non-crystalline In–Ga–Zn oxide with [In]:[Ga]:[Zn] = 2:3:1, O atom (of a hydroxyl; neighbours Ga at 1.86 Å (which has 4 O), In at 2.11 Å (6 O); H at 1.023 Å; 1.02 Å from the defect) at interstitial H (charge +1; as a hydroxyl; nearest metals Ga at 2.3 Å, In at 2.6 Å, In at 2.7 Å, In at 2.9 Å and In at 2.9 Å), 1 eV broadening, energy scale calibrated to ZnO's measured peak / LAK with a full core hole on r²SCAN geometries (remark: such values missed their lab check; a learned potential made the glass) / O K-edge XANES onset energy at σ = 0.25 Mb 533.35 eV / normalized first moment of the O K-edge XAS spectrum over 528–548 eV 539.78 eV / X-ray absorption peak energy Ep (O K edge, 1st of 3 peaks) 534.5 eV / O K-edge absorption peak energy (2nd of 3 peaks) 537.2 eV / photon energy at the 3rd of 3 O K-edge absorption maxima 540.3 eV
underdense amorphous InGaZnO4 of density 5.53 g/cm³, O atom (neighbours Ga at 1.88 Å (which has 4 O), Ga at 1.91 Å (4 O), Zn at 2.06 Å (4 O), Zn at 2.40 Å (4 O); 2.29 Å from the defect) at an O vacancy (charge 0; the missing O was bonded to 1 In, 1 Ga and 1 Zn; nearest metals Zn at 2.2 Å, In at 2.2 Å, Ga at 2.6 Å, Zn at 3.2 Å and Zn at 3.3 Å), 1 eV broadening, energy scale calibrated to ZnO's measured peak / LAK with a full core hole on r²SCAN geometries (remark: such values missed their lab check; a learned potential made the glass; it may ionize in a larger cell) / O K-edge XANES onset energy at σ = 0.25 Mb 532.63 eV / normalized first moment of the O K-edge XAS spectrum over 528–548 eV 538.28 eV / X-ray absorption peak energy Ep (O K edge, 1st of 2 peaks) 534.3 eV / O K-edge absorption peak energy (2nd of 2 peaks) 546.2 eV
amorphous GaZnO_x (Ga/Zn = 2/1), O atom (neighbours Ga at 1.84 Å (which has 4 O), Ga at 1.84 Å (5 O), Zn at 2.05 Å (4 O)), defect-free, quenched sample 5, 1 eV broadening, energy scale calibrated to ZnO's measured peak / r²SCAN with a full core hole (remark: such values missed their lab check; a learned potential made the glass) / O K-edge XANES onset energy at σ = 0.25 Mb 532.41 eV / normalized first moment of the O K-edge XAS spectrum over 528–548 eV 538.69 eV / X-ray absorption peak energy Ep (O K edge, 1st of 2 peaks) 535.3 eV / O K-edge absorption peak energy (2nd of 2 peaks) 537.8 eV
amorphous InZnO_x (In/Zn = 1/1), O atom (of a hydroxyl; neighbours Zn at 2.13 Å (which has 4 O), In at 2.24 Å (6 O), In at 2.40 Å (5 O); H at 0.990 Å; 0.99 Å from the defect) at interstitial H (charge +1; as a hydroxyl; nearest metals Zn at 2.2 Å, In at 2.6 Å, In at 2.7 Å, In at 2.7 Å and In at 2.9 Å), 1 eV broadening, energy scale calibrated to ZnO's measured peak / r²SCAN with a full core hole (remark: such values missed their lab check; a learned potential made the glass) / O K-edge XANES onset energy at σ = 0.25 Mb 533.07 eV / normalized first moment of the O K-edge XAS spectrum over 528–548 eV 539.11 eV / X-ray absorption peak energy Ep (O K edge, 1st of 2 peaks) 535.0 eV / O K-edge absorption peak energy (2nd of 2 peaks) 539.4 eV
amorphous GaZnO_x (Ga/Zn = 5/1), O atom (neighbours Ga at 1.85 Å (which has 5 O), Ga at 1.90 Å (3 O), Zn at 1.97 Å (5 O); 3.24 Å from the defect) at an O vacancy (charge 0; the missing O was bonded to 3 Ga; nearest metals Ga at 1.5 Å, Ga at 1.7 Å, Ga at 2.9 Å, Ga at 3.0 Å and Zn at 3.5 Å), 1 eV broadening, energy scale calibrated to ZnO's measured peak / LAK with a full core hole on r²SCAN geometries (remark: such values missed their lab check; a learned potential made the glass) / O K-edge XANES onset energy at σ = 0.25 Mb 532.28 eV / normalized first moment of the O K-edge XAS spectrum over 528–548 eV 538.82 eV / X-ray absorption peak energy Ep (O K edge, 1st of 3 peaks) 534.5 eV / O K-edge absorption peak energy (2nd of 3 peaks) 538.7 eV / photon energy at the 3rd of 3 O K-edge absorption maxima 546.8 eV
amorphous Ga-Zn oxide (Ga:Zn = 1:2), O atom (neighbours Ga at 1.85 Å (which has 4 O), Zn at 2.02 Å (4 O), Zn at 2.03 Å (4 O), Zn at 2.20 Å (4 O); 2.89 Å from the defect) at an O vacancy (charge 0; the missing O was bonded to 2 Ga and 1 Zn; nearest metals Ga at 1.5 Å, Ga at 1.6 Å, Zn at 2.0 Å, Zn at 2.7 Å and Zn at 3.6 Å), 1 eV broadening, energy scale calibrated to ZnO's measured peak / LAK with a full core hole on r²SCAN geometries (remark: such values missed their lab check; a learned potential made the glass) / O K-edge XANES onset energy at σ = 0.25 Mb 531.89 eV / normalized first moment of the O K-edge XAS spectrum over 528–548 eV 538.65 eV / X-ray absorption peak energy Ep (O K edge, 1st of 3 peaks) 534.0 eV / O K-edge absorption peak energy (2nd of 3 peaks) 537.2 eV / photon energy at the 3rd of 3 O K-edge absorption maxima 543.5 eV
non-crystalline In–Ga–Zn oxide with [In]:[Ga]:[Zn] = 5:1:6, O atom (neighbours Ga at 1.85 Å (which has 4 O), Zn at 1.94 Å (4 O), In at 2.14 Å (6 O)), defect-free, quenched sample 7, 1 eV broadening, energy scale calibrated to ZnO's measured peak / r²SCAN with half a core hole (remark: such values missed their lab check; a learned potential made the glass) / O K-edge XANES onset energy at σ = 0.25 Mb 532.13 eV / normalized first moment of the O K-edge XAS spectrum over 528–548 eV 538.80 eV / X-ray absorption peak energy Ep (O K edge, 1st of 2 peaks) 534.3 eV / O K-edge absorption peak energy (2nd of 2 peaks) 537.8 eV
amorphous InGaO_x (In/Ga = 2/1), O atom (of a hydroxyl; neighbours In at 2.18 Å (which has 6 O), Ga at 2.24 Å (6 O), In at 2.25 Å (6 O); H at 0.979 Å; 0.98 Å from the defect) at interstitial H (charge +1; as a hydroxyl; nearest metals Ga at 2.6 Å, In at 2.7 Å, In at 2.8 Å, In at 2.8 Å and Ga at 3.1 Å), 1 eV broadening, energy scale calibrated to ZnO's measured peak / r²SCAN with a full core hole (remark: such values missed their lab check; a learned potential made the glass) / O K-edge XANES onset energy at σ = 0.25 Mb 533.56 eV / normalized first moment of the O K-edge XAS spectrum over 528–548 eV 539.25 eV / X-ray absorption peak energy Ep (O K edge, 1st of 2 peaks) 536.6 eV / O K-edge absorption peak energy (2nd of 2 peaks) 539.5 eV